DFT results

clean monoclinic HfO2 (-111) surface, reaction InMe2* → InMe* + Me* (further dissociation; following InMe3 → InMe2* + Me*; the grafted In is bonded to two O of the surface), simulation cell of area 1.31 nm² by r2SCAN+rVV10 => length of the newly formed C–Hf bond in the product 2.39 Å